Calculated properties

According to ωB97M-V//ωB97X-D3(BJ), the gas-phase conversion of In(CH₃)₃ to In(CH₃)₂(OOH) via protonolysis by H₂O₂ with release of CH₄ has a molar reaction enthalpy ΔrH at T = 298 K of -81.0 kJ mol⁻¹, a ΔG_rxn (100 °C, 1 bar) of -72.4 kJ mol⁻¹, a ΔG_rxn (200 °C, 1 bar) of -69.9 kJ mol⁻¹, a ΔG_rxn (300 °C, 1 bar) of -67.3 kJ mol⁻¹ and a ΔG_rxn (400 °C, 1 bar) of -64.6 kJ mol⁻¹.
At the ωB97M-V//ωB97X-D3(BJ) level, the metathesis reaction Ti(CH₃)Cl₃ + Al(C₂H₅)₃ → Ti(C₂H₅)(CH₃)Cl₂ + Al(C₂H₅)₂Cl in the gas phase (remark: not checked against measurements) shows a molar reaction enthalpy ΔrH at T = 298 K of -12.7 kJ mol⁻¹, a ΔG_rxn (100 °C, 1 bar) of -19.3 kJ mol⁻¹, a ΔG_rxn (200 °C, 1 bar) of -21.0 kJ mol⁻¹, a ΔG_rxn (300 °C, 1 bar) of -22.8 kJ mol⁻¹ and a ΔG_rxn (400 °C, 1 bar) of -24.5 kJ mol⁻¹.
According to PW6B95-D3(BJ)//ωB97X-D3(BJ), the gas-phase oxidative addition RhCp + HF → RhHCpF (remark: the same calculation in ωB97M-V missed its lab check on transition metals' reaction enthalpies) has a molar reaction enthalpy ΔrH at T = 298 K of -99.4 kJ mol⁻¹.
At the CCSD(T)//ωB97X-D3(BJ) level, the metathesis reaction IrCl₃ + SiH₂I₂ → IrCl₂I + SiH₂ClI in the gas phase (remark: not checked against measurements; strong spin-orbit coupling is left out) shows a molar reaction enthalpy ΔrH at T = 298 K of -73.1 kJ mol⁻¹.
At the ωB97M-V//ωB97X-D3(BJ) level, the gas-phase abstraction Rh(EtCp)(chd) + OH → Rh(cyclo[CH2CHCHCHCHCH])(EtCp) + H2O (chd: 1,3-cyclohexadiene) (remark: this method missed its lab check on transition metals' reaction enthalpies) shows a molar reaction enthalpy ΔrH at T = 298 K of -152.6 kJ mol⁻¹, a ΔG_rxn (100 °C, 1 bar) of -158.8 kJ mol⁻¹, a ΔG_rxn (200 °C, 1 bar) of -160.4 kJ mol⁻¹, a ΔG_rxn (300 °C, 1 bar) of -162.1 kJ mol⁻¹ and a ΔG_rxn (400 °C, 1 bar) of -163.6 kJ mol⁻¹.
At the PW6B95-D3(BJ)//ωB97X-D3(BJ) level, the gas-phase oxidative addition Ru(CH2CHCHCH2)(CO)2 + CH3OH → RuH(CH2CHCHCH2)(CH3O)(CO)2 (remark: the same calculation in ωB97M-V missed its lab check on transition metals' reaction enthalpies; a species has a lower, rearranged form) shows a molar reaction enthalpy ΔrH at T = 298 K of 10.4 kJ mol⁻¹.
At the PW6B95-D3(BJ)//ωB97X-D3(BJ) level, the gas-phase reaction of SiH₂(CH₃)(N(CH₃)₂) and AlH₃ yielding SiH₃N(CH₃)₂ and AlH₂(CH₃) (remark: not checked against measurements) shows a molar reaction enthalpy ΔrH at T = 298 K of 1.2 kJ mol⁻¹.
According to PW6B95-D3(BJ)//ωB97X-D3(BJ), the metathesis reaction InH₂(CH₃) + SiH₄ → InH₃ + SiH₃CH₃ in the gas phase (remark: not checked against measurements) has a molar reaction enthalpy ΔrH at T = 298 K of -19.8 kJ mol⁻¹.
At the PW6B95-D3(BJ)//ωB97X-D3(BJ) level, the gas-phase abstraction Si(CH3)3(N(CH3)2) + F → Si(CH3)3(N(CH2)(CH3)) + HF shows a molar reaction enthalpy ΔrH at T = 298 K of -186.9 kJ mol⁻¹.
According to PBE0-D3(BJ)//ωB97X-D3(BJ), the gas-phase protolysis Cu(dmap)2 + (CH3)2NNH2 → Cu(CH3N(CH3)NH)(dmap) + Hdmap (Hdmap: 1-dimethylamino-2-propanol, dmap: 1-dimethylamino-2-propoxide) (remark: the same calculation in ωB97M-V missed its lab check on transition metals' reaction enthalpies) has a molar reaction enthalpy ΔrH at T = 298 K of 80.0 kJ mol⁻¹.
According to r²SCAN-D4//ωB97X-D3(BJ) (ωB97X-V for some structures), the gas-phase ligand exchange Ru(Me-amd)2(CO)2 + SiH(CH3)3 → RuH(Me-amd)(CO)2 + Si(CH3)3(N(C(CH3)(NCH3))(CH3)) (Me-amd: N,N'-dimethylacetamidinate) (remark: not checked against measurements) has a molar reaction enthalpy ΔrH at T = 298 K of 15.5 kJ mol⁻¹.
According to PBE0-D3(BJ)//ωB97X-D3(BJ), the gas-phase silylation WH2Cp2 + Si2Cl6 → WH(SiCl3)Cp2 + SiHCl3 (remark: not checked against measurements) has a molar reaction enthalpy ΔrH at T = 298 K of -79.2 kJ mol⁻¹.